DFT results

| Crystal | Symmetry | System | Method | Result |
|---|---|---|---|---|
| dizirconium silicide (103) | I4/mcm | - | r²SCAN+rVV10 | E_vac − EF 3.68 eV |
| potassium metasilicate | Cmce | - | HSE06 hybrid DFT | calculated band gap 6.09 eV |
| PbHfO4 | P2/c | - | HSE06 hybrid DFT | calculated Eg (direct) 3.25 eV |
| Si3O6S | P21 | - | r2SCAN meta-GGA | volume per atom 15.4 Å3/atom |
| zinc cobalt sulfide (ZnCo2S4) | Fd-3m | - | HSEsol | calculated Eg (direct) 2.56 eV; crystal density 4.84 g cm⁻³; ΔE vs. competing phases 37 meV/atom |
| LaCu3Ga2Rh2O12 | Pn-3 | neutral Cu vacancy | r2SCAN meta-GGA | change in total cell magnetization due to one vacancy 2.97 μB |
| rubidium copper gallium oxide (RbCu2Ga3O6) | R-3m | - | r²SCAN, quasi-harmonic to first order | coefficient of linear thermal expansion parallel to c at room temperature from DFT with the r2SCAN functional 8.4 10⁻⁶/K |
| calcium thorium tin arsenide (Ca4Th3Sn2As8) | R-3m | - | r²SCAN+rVV10 | crystal density 6.17 g cm⁻³; ΔE vs. competing phases 0 meV/atom; atomization energy per atom 4.80 eV per atom; N(EF) 0.09 per eV per atom |
| Cd3InSbTe3 | R3m | - | r²SCAN+rVV10 | ΔEf -0.39 eV per atom |
| platinum scandium chloride (PtSc6Cl10) | P-1 | - | HSEsol | volume per atom 23.6 Å3/atom |
| RbK2NaMg6Sn2O12 | C2/m | - | r2SCAN meta-GGA | volume per atom 11.8 Å3/atom |
| KB4C2N3 | Cmcm | - | r2SCAN meta-GGA | crystal density 1.81 g cm⁻³; ΔE vs. competing phases 8 meV/atom; atomization energy per atom 6.42 eV per atom |
| beryllium thorium nitride (Be4ThN4) | I4_1/amd | - | r2SCAN meta-GGA | crystal density 6.22 g cm⁻³; ΔE vs. competing phases 50 meV/atom; atomization energy per atom 5.79 eV per atom |
| Ti3Ge | I-4 | - | r2SCAN meta-GGA | volume per atom 16.7 Å3/atom |
| Ni5CuGe3 | P63/mcm | (10-10) surface, no spin | r2SCAN meta-GGA | E_vac − EF 4.90 eV |
| MoTc2Be intermetallic | Fm-3m | - | r2SCAN meta-GGA | crystal density 9.32 g cm⁻³; ΔE vs. competing phases 220 meV/atom; atomization energy per atom 5.48 eV per atom; N(EF) 0.91 per eV per atom |